DFT results

α-Al2O3 (space group R-3c), Ca replacing Al paired with Mg replacing Al, most favourable atomic arrangement for each defect charge by DD-r2SCAN (remark: not checked against measurements) => relaxation volume in charge state 0 17.6 Å³, biaxial strain coefficient of the formation energy, (001) plane, tensile strain positive, charge state q = 0 -507 meV/%, dE_f/dε for uniaxial stress ∥ [100] (ε > 0 in tension, q = 0, min. over orientations) -240 meV/%, maximum ∂E_form/∂ε over orientations, uniaxial tension along [100] with lateral relaxation, charge state 0 -130 meV/%
C (space group Fd-3m), substitutional Al paired with substitutional Mg, most favourable atomic arrangement for each defect charge by r2SCAN => relaxation volume ΔV_rel of the -1 charge state, Fermi energy at the valence band edge 16.9 Å³, Ω_rel for q = -1 with EF at the conduction-band minimum 16.1 Å³, sensitivity of the defect formation energy to biaxial tensile strain in the (001) plane, charge state -1, electron chemical potential at the VBM -848 meV/%, rate of change of the formation energy with uniaxial-stress tensile strain along [110], q = -1, Fermi energy at the valence band edge, lowest value over orientations -578 meV/%, max ∂E_form/∂ε for [110] uniaxial stress, tension positive, maximum taken over orientations, charge state q = -1, εF = VBM -259 meV/%
monoclinic HfO2 (space group P2_1/c), La replacing Hf paired with a Li interstitial, most favourable atomic arrangement for each defect charge by HSE06 (remark: not checked against measurements) => relaxation volume ΔV_rel of the +2 charge state, Fermi energy at the valence band edge 15.2 Å³, Ω_rel for q = +2 with EF at the conduction-band minimum 15.3 Å³
rock-salt MgO, Ga replacing Mg paired with Na replacing Mg, most favourable atomic arrangement for each defect charge by r2SCAN (remark: not checked against measurements) => relaxation volume in charge state 0 3.3 Å³, minimum dE_f/dε over defect orientations for biaxial tensile strain in the (001) plane, charge state 0 -50 meV/%, largest (most positive or least negative) strain derivative of the formation energy among defect orientations, (001) biaxial tension, q = 0 -41 meV/%, dE_f/dε for uniaxial stress ∥ [110] (ε > 0 in tension, q = 0, min. over orientations) -26 meV/%, maximum ∂E_form/∂ε over orientations, uniaxial tension along [110] with lateral relaxation, charge state 0 -13 meV/%
α-quartz SiO2 (space group P3_221), C replacing O paired with Mg replacing Si, most favourable atomic arrangement for each defect charge by DD-r2SCAN (remark: depends on the cell's size; not checked against measurements) => relaxation volume ΔV_rel of the +1 charge state, Fermi energy at the valence band edge -33.1 Å³, Ω_rel for q = +1 with EF at the conduction-band minimum -12.4 Å³
rhombohedral LaAlO3 (space group R-3c), interstitial Ga, in the lowest form on its migration path by r2SCAN (remark: rough, as the host's stress is far from linear; a rival form or path lies close; not checked against measurements) => relaxation volume ΔV_rel of the +1 charge state, Fermi energy at the valence band edge 22.8 Å³, Ω_rel for q = +1 with EF at the conduction-band minimum 21.9 Å³
beta-Ga2O3 (space group C2/m), Ca replacing Ga paired with Cl replacing O, most favourable atomic arrangement for each defect charge by HSEsol (remark: not checked against measurements) => relaxation volume ΔV_rel of the +2 charge state, Fermi energy at the valence band edge 19.0 Å³, Ω_rel for q = +2 with EF at the conduction-band minimum 33.2 Å³
zinc-blende InP (space group F-43m), Sb replacing In, most favourable atomic arrangement for each defect charge by r2SCAN => relaxation volume ΔV_rel of the +1 charge state, Fermi energy at the valence band edge 8.9 Å³, Ω_rel for q = +1 with EF at the conduction-band minimum 22.6 Å³, sensitivity of the defect formation energy to biaxial tensile strain in the (001) plane, charge state +1, electron chemical potential at the VBM -34 meV/%, formation energy strain slope, uniaxial tension ∥ [110], q = +1, EF − E_VBM = 0 -17 meV/%
4H-SiC (space group P6_3mc), Ti replacing Si paired with a F interstitial, most favourable atomic arrangement for each defect charge by r2SCAN (remark: not checked against measurements) => relaxation volume ΔV_rel of the -1 charge state, Fermi energy at the valence band edge 14.2 Å³, Ω_rel for q = -1 with EF at the conduction-band minimum 13.8 Å³, sensitivity of the defect formation energy to biaxial tensile strain in the (001) plane, charge state -1, electron chemical potential at the VBM -338 meV/%, rate of change of the formation energy with uniaxial-stress tensile strain along [100], q = -1, Fermi energy at the valence band edge, lowest value over orientations -139 meV/%, max ∂E_form/∂ε for [100] uniaxial stress, tension positive, maximum taken over orientations, charge state q = -1, εF = VBM -128 meV/%
zinc-blende GaAs (space group F-43m), Ga on As's site next to Si on As's site, in its lowest form at each charge by DD-r2SCAN => relaxation volume ΔV_rel of the -1 charge state, Fermi energy at the valence band edge 5.4 Å³, Ω_rel for q = -1 with EF at the conduction-band minimum -12.9 Å³, (dE_f/dε_∥)_min over orientations, (001) biaxial strain, tension positive, q = -1, EF = E_VBM -48 meV/%, largest (most positive) strain derivative of the formation energy among defect orientations, (001) biaxial tension, charge state -1, Fermi level at the valence band maximum 10 meV/%, rate of change of the formation energy with uniaxial-stress tensile strain along [110], q = -1, Fermi energy at the valence band edge, lowest value over orientations -47 meV/%, max ∂E_form/∂ε for [110] uniaxial stress, tension positive, maximum taken over orientations, charge state q = -1, εF = VBM 54 meV/%